First-principles data

Q: What does r2SCAN+U give for Fe2Cs2P3O8F7 (space group Aea2)?
A: The average Bader charge of Cs is 0.94 e, the average Bader charge of Fe is 2.11 e, the average Bader charge of P is 3.91 e, the average Bader charge of O is -1.52 e and the average Bader charge of F is -0.81 e.

Q: What does r2SCAN give for intermetallic SrCa3Pt (space group Cm)?
A: The intraband plasma frequency is 1.96 eV, the rms Fermi velocity ⟨v_F²⟩^(1/2) is 3.05 ×10⁵ m/s, the ρλ is 42.0 ×10⁻¹⁶ Ω m², the ω_p,min is 1.78 eV, the Drude plasma energy (maximum over directions) is 2.13 eV and the ρ_0λ along the best axis is 35.0 ×10⁻¹⁶ Ω m².